amorphous InGaZnO4, O atom (bonded to 2 In, 1 Ga and 1 Zn; 2.58 Å from the defect) at an O vacancy holding one H (charge +1; as H on metal; the missing O was bonded to 2 In and 2 Zn; nearest metals In at 2.0 Å, Zn at 2.2 Å, Zn at 2.2 Å, In at 2.6 Å and Zn at 3.2 Å)
functional: HSE06 on r²SCAN geometries
remark: such values missed their lab check; a learned potential made the glass
quadrupole coupling C_Q of ¹⁷O: -2.66 MHz